DFT results

- alpha-quartz SiO2 [P3221], F on O's site next to interstitial H, charge -1, spin 1/2, about C1 symmetry, nucleus: O with 2 Si at 1.59 to 1.71 Å, 3.02 Å from the atom with the most spin: DD-PBE0 on HSE06 geometries (remark: this charge is never the stable one) ¹⁷O isotropic hyperfine coupling constant -9.83 MHz, A_dip(¹⁷O) (A∥ = A_iso + 2A_dip) -3.18 MHz, nuclear quadrupole coupling constant of ¹⁷O -5.73 MHz, Voronoi spin population of the atom 0.027 electrons